First-principles data

crystal & space group & case & theory & remark & result \\
\hline
Rb2NaInI4 & P2/m & Br substituting for I (next to 2 In, 1 Na and 3 Rb), 1 in 16 & HSE06 hybrid DFT & - & theoretical largest gap near EF 3.507 eV; theoretical electronic gap between occupied and empty levels 3.507 eV \\
MnHfAs2O8 & I-4m2, #119 & S substituting for O (2-fold site), on 1 of 24 sublattice sites & r2SCAN meta-GGA & not the ground state & total magnetic moment per cell 15 Bohr magnetons; maximum atom-resolved spin moment 4.454 Bohr magnetons \\
La2NBi & P4/nmm, #129 & (100)-oriented surface, 11.9 Å thick film & GGA-PBEsol & - & workfunction 2.9 eV \\
tetragonal SrCuO2 & - & Ba substituting for Sr, on 1 of 8 sublattice sites & SevenNet-0 (machine-learned potential) & - & energy of substitution 0.6 eV \\
iodide of Millon's base (Hg2NI) & - & - & HSE06 hybrid DFT & - & atomic volume 28 A^3/atom \\
YRh5SnP2 & P4/mmm & Si substituting for Sn, 1 in 4 & r2SCAN+SOC & - & electronic density of states near the Fermi level (within about 0.4 eV) 0.396 states/eV per atom \\
Cu4Zn2Si2S6TeSe & Pm, #6 & - & GGA-PBEsol & - & average electron effective mass 0.17 mₑ \\
Ba2GeNAs & P2_1/m, #11 & (010)-oriented surface, 8.4 Å thick film & HSE06 hybrid DFT & - & theoretical minimum direct band gap 0.905 eV \\
Sr2Pd4CuGe3 & P-4m2, #115 & neutral Ge-on-Pd antisite defect (site 3 of 3), 30-atom supercell & GGA-PBEsol & doubtful: it relaxed to a cell whose proportions differ from the given one's by over 8% & electronic density of states near the Fermi level (within about 0.4 eV) 0.495 states/eV per atom \\
Ca2Rh3P & R-3m, #166 & Pd substituting for Rh, on 1 of 12 sublattice sites & HSE06 hybrid DFT & - & energy of substitution -0.2 eV \\
Co3C2Se2O10 & C2/m & neutral Co-on-Se antisite, 34-atom cell & HSE12 & - & theoretical largest gap near EF 1.425 eV; theoretical electronic gap between occupied and empty levels 0.308 eV; total magnetic moment per cell 21 Bohr magnetons; maximum atom-resolved spin moment 2.834 Bohr magnetons \\
Hf5Ru4In & P4/mmm, #123 & - & WC & - & electronic density of states near the Fermi level (within about 0.2 eV) 0.415 states/eV per atom \\
CaAl2O4 & P21/m & H substituting for O (site 3 of 4), 12.5% H & DFT-LDA & - & theoretical largest gap near EF 4.356 eV \\
CdHgZn6Te8 & Cm, #8 & neutral native Cd interstitial, 32-atom supercell & HSE06 hybrid DFT & - & largest displacement of a host atom 2.746 Å \\
Mg2SeI2 & P-3m1 & - & PBEsol+D3(BJ) & - & average electron effective mass 0.40 mₑ \\
orthorhombic CoSe2 & Pnnm, #58 & (010)-oriented surface, 17.2 Å thick film & BEEF-vdW & - & specific surface energy 0.4 J/m^2 \\
Ti2Ag & I4/mmm, #139 & - & r2SCAN meta-GGA & - & atomic volume 17 A^3/atom \\
Ti3MoWRh & I4/mmm, #139 & - & MS2 & doubtful: it includes the strain energy of another functional's geometry & formation energy -0.3 eV atom⁻¹ \\
MgMnRhPt & F-43m, #216 & - & HSE06 hybrid DFT & doubtful: it includes the strain energy of another functional's geometry & formation energy -0.8 eV atom⁻¹ \\
MgTl2SiSe4 & I-42m, #121 & (100)-oriented surface, 7.9 Å thick film & GGA-PBEsol & - & E_vac − E_CBM 4.8 eV \\
ScZrPSe & R3m, #160 & neutral P-on-Se antisite defect, 52-atom supercell & r2SCAN meta-GGA & - & average outward relaxation of the first-neighbor shell around the defect -0.084 Å; largest displacement of a host atom 0.107 Å \\
Pd3Cu7 & C2/m & - & MACE-MPA-0 (machine-learned potential) & - & B0 142 GPa \\
CuAl2-type AgIn2 & - & - & GGA-PBEsol & - & electronic density of states near the Fermi level (within about 0.4 eV) 0.390 states/eV per atom \\
SnTe2 & P-3m1 & (0001) surface, 11.3 Å film & PET-OMat-S (machine-learned potential) & - & specific surface energy 0.1 J/m^2 \\
Rb4K2Fe2O5 & Cm, #8 & neutral vacancy on the O sublattice (site 2 of 3), 26 atoms per supercell, pure elements as reference & r2SCAN meta-GGA & doubtful & formation energy 5.1 eV \\
NiRe2O8 & P-3m1 & sheet, 2 layers & rVV10 & doubtful & average electron effective mass 4.32 mₑ \\
CaMg2Cu4 & I4/mmm, #139 & (100)-oriented surface, 9.9 Å thick film & HSE06 hybrid DFT & doubtful & electronic density of states near the Fermi level (within about 0.2 eV) 0.355 states/eV per atom \\
GaAl5Sb6 & Pmm2, #25 & neutral vacancy on the Sb sublattice (site 4 of 4), 48-atom supercell & r2SCAN+D3(BJ) & doubtful: a missing or small moment may come from starting with too little spin, or none & theoretical largest gap near EF 0.209 eV; theoretical electronic gap between occupied and empty levels 0.000 eV \\
Rb2NiH4 & I4/mmm & - & GGA-PBEsol & - & average electron effective mass 0.75 mₑ \\
Ca2Au3Sn2 & C2/m & neutral Sn vacancy (11-fold site), 42-atom cell, from the pure elements & WC & doubtful: it includes the strain energy of another functional's geometry & formation energy 2.7 eV \\
Al3PAsSb & C222_1, #20 & Mg substituting for Al (next to 2 P and 2 Sb), on 1 of 12 sublattice sites & HSE06 hybrid DFT & doubtful: it includes the strain energy of another functional's geometry & energy of substitution 1.1 eV \\
Sc4IrCu2Zn & R-3m, #166 & (10-10)-oriented surface, 4.0 Å thick film & r2SCAN meta-GGA & - & electronic density of states near the Fermi level (within about 0.2 eV) 0.926 states/eV per atom \\